The Mg-H pair (Mg(Al)–H(i)) in corundum (alumina) (net magnetization 0 μB (q = 0), 1 μB (q = -1), metastable geometry for q = 0) was studied in DD-r2SCAN (remark: one charge is never the lowest (negative U); such values missed their lab check), where its vertical photoionization energy (electron release from charge -1) equals 7.33 eV and its vertical emission energy if radiative (hole capture at charge -1) equals 2.82 eV. Within DD-PBE0 on HSE06 geometries, Mo on In's site next to a vacancy of In in bixbyite In2O3 (Ia-3) (charge +1, spin 1/2, on the In site with 6 O at a mean 2.18 Å and the In site with 6 O at a mean 2.19 Å, about C1 symmetry, nucleus: O with 3 In at 2.16 to 2.30 Å, with the most spin) (remark: this charge is never the stable one) is found to have an isotropic ¹⁷O hyperfine coupling a of -43.0 MHz, an axial ¹⁷O hyperfine coupling b (A∥ = a + 2b) of -128 MHz, a quadrupole coupling eQVzz/h of ¹⁷O of -14.2 MHz and a net spin on the atom (in its Voronoi cell) of 0.884 electrons. An O atom (bonded to 3 In and 1 Zn; 2.40 Å from the defect) at interstitial H (charge -1; as H on metal; nearest metals In at 1.9 Å, In at 1.9 Å, In at 2.3 Å, In at 3.0 Å and Zn at 3.6 Å) in amorphous In-Zn mixed oxide with a molar In-to-Zn ratio of 5:1 was studied in HSE06 on r2SCAN geometries (remark: such values missed their lab check; a learned potential made the glass; usually not the lowest form at this charge), where its quadrupole coupling C_Q of ¹⁷O equals -2.41 MHz. Within r2SCAN, Sn substituting for W (SnW) in W2C (ditungsten carbide) (P-31m, No. 162) (remark: not checked against measurements) is found to have a solution energy (against bulk Sn and bulk W) of 3.34 eV. Within LAK on r2SCAN geometries, a Ga atom (bonded to 4 O at 1.83 to 1.86 Å) (the 2nd highest in coupling of 3 such) in amorphous In-Ga mixed oxide with a molar In-to-Ga ratio of 1:5 (no defects, quench #3) (remark: such values missed their lab check; a learned potential made the glass) is found to have a quadrupole coupling C_Q of ⁷¹Ga of 13.4 MHz. Within HSE06, the N-N pair (NO–NO) in m-hafnium oxide (charge-state-specific ground-state geometry) (remark: not checked against measurements) is found to have a change in formation energy at a hydrostatic volume change of -1.5% (charge +4, Fermi level at the valence band top) of 140 meV, a change in formation energy at a hydrostatic volume change of +1.5% (charge +4, Fermi level at the valence band top) of -219 meV, a change in formation energy at -2% biaxial strain in the (001) plane (charge +4, Fermi level at the valence band top) of -1 meV, a change in formation energy at +2% biaxial strain in the (001) plane (charge +4, Fermi level at the valence band top) of -301 meV, a change in formation energy at -1% strain under uniaxial stress along [100] (charge +4, Fermi level at the valence band top) of -63 meV and a change in formation energy at +1% strain under uniaxial stress along [100] (charge +4, Fermi level at the valence band top) of 36 meV. Within r2SCAN+rVV10, the band of the Ge-H stretch of GeH bonded to three Si (one mode per cell) at the reacting site before the step O-H* + HfCl4 → O-HfCl3* + HCl on Si0.5Ge0.5(100), with OH on each dimer's Si and H on its Ge, on alternate sides of the row (1.2 nm² cell) (remark: not checked against measurements; one random arrangement of the alloy) is found to have an infrared intensity (per cell, field normal to the surface) of 33 km/mol. Within r2SCAN, the 18 O atoms (those within 4 Å of the defect) at an O vacancy holding two H (charge 0; as two H on metals; the missing O was bonded to 2 Ga and 2 Zn; nearest metals Ga at 2.2 Å, Ga at 2.4 Å, Zn at 2.5 Å, Zn at 2.6 Å and Ga at 3.6 Å) in amorphous Ga-Zn oxide (Ga:Zn = 2:1) (remark: not checked against measurements; a learned potential made the glass) is found to have a mean initial-state O 1s binding-energy shift (relative to the same atoms without the defect) of 0.01 eV. An O atom (bonded to 3 In at 2.02 to 2.12 Å) in amorphous In-Ga-Zn oxide (In:Ga:Zn = 10:1:1) (defect-free, quenched sample 7) was studied in LAK on r2SCAN geometries (remark: such values missed their lab check; a learned potential made the glass), where its quadrupole coupling C_Q of ¹⁷O equals 4.79 MHz. Within optB86b-vdW on r2SCAN geometries, Mo diffusing by the vacancy mechanism in V2N (divanadium nitride) (P-31m, No. 162) (on the V sublattice, in a pair with one V vacancy) (remark: the same calculation in r2SCAN missed its lab check; a lower path may be missing) is found to have an activation energy of diffusion at a fixed vacancy concentration of 2.39 eV. The reaction 2 N (adatoms) → N2(g) (desorption of a group V dimer) at two adatoms in neighbouring hollows (bare N and bare N) on clean GaN(0001) with N adatoms, strained by −1.5% in its plane (not counting the cost of moving one adatom there from the 2×2 pattern, 1.02 nm² cell) was studied in transition-state theory on RPBE//r2SCAN+rVV10 (remark: not checked against measurements; a spin crossing wasn't calculated; a structure isn't fully relaxed; its electronic state is in doubt; the forward barrier counts from a state in which a bond has already changed; the path was followed in a higher electronic state), where its log10 of the rate constant of crossing the barrier in s⁻¹ (from an intermediate, 700 °C) equals -0.7, its log10 of the rate constant of crossing the barrier in s⁻¹ (from an intermediate, 900 °C) equals 1.8 and its log10 of the rate constant of crossing the barrier in s⁻¹ (from an intermediate, 1100 °C) equals 3.6. The reaction Zr* + 4 F* + 3 CF3COOH(g) → Zr vacancy + ZrF(CF3COO)3(g) + 3 HF(g) at a top Zr atom (originally bonded to 6 F; already out on the surface, 6.4 Å from its lattice site) on fluorinated monoclinic ZrO2(-111), with 18.0 F per nm² (in a rebuilt form of the surface, 1.33 nm² cell) was studied in ωB97M-V//r2SCAN+rVV10 (remark: r2SCAN+rVV10 missed its lab check on which materials etch; the surface has many rebuilt forms, and lower ones may exist; the surface is metastable, as it has a lower form), where its overall reaction energy per atom removed equals 3.06 eV. an intermediate of the gas-phase ligand exchange Nb(N(CH3)2)5 + Al(CH3)3 → Nb(N(CH3)2)4(CH3) + Al(N(CH3)2)(CH3)2 (singlet, not on the pathway, new bonds present alongside those to be cleaved) was studied in ωB97X-D3(BJ), where its Al-N distance (bond that the reaction forms) equals 1.94 Å and its Al-N Mayer bond order (bond that the reaction forms) equals 0.57. the gas-phase reaction CH2CCHCHCHCCH → CHCCHCHCHCCH + H was studied in a collision-limit estimate on ωB97M(2)//PBE0-D3(BJ) with Lindemann falloff (remark: not checked against measurements), where its log10 of an upper bound on the rate constant in s⁻¹ (300 °C, in 100 Pa of N2) equals -14.4. An interstitial Ir atom (Ir(i)) in alpha-quartz silica (P3_221, No. 154) (charge +2, spin 1/2, about C1 symmetry, nucleus: O with 2 Si at 1.68 to 1.70 Å and 1 Ir at 2.19 Å, 2.19 Å from the atom with the most spin) was studied in HSE06, where its principal ¹⁷O hyperfine value (smallest in size) equals -1.32 MHz, its principal ¹⁷O hyperfine value (middle in size) equals -1.91 MHz, its principal ¹⁷O hyperfine value (largest in size) equals -3.99 MHz and its core-polarization part of the isotropic ¹⁷O hyperfine coupling equals -0.10 MHz. Within HSE06-D3(BJ)//r2SCAN+rVV10, the reaction Al(dmae)* + 2 F* → AlF2(dmae)(g) (dmae = 2-dimethylaminoethoxide) at the added Al atom (originally bonded to 5 F) on α-AlF3(01-12) with one added AlF3 unit (1.92 nm² cell) (remark: not checked against measurements) is found to have a desorption energy of the etch product of 3.26 eV.